DFT results

formula	space group	theory	volume [Å³/atom]
AgPd₂Br₆	C2/c	r2SCAN+rVV10	26